## tetragonal Cs1 In4 Se3 [P4/mmm]
PBEsol results
DOS(EF): 0.390 states/eV per atom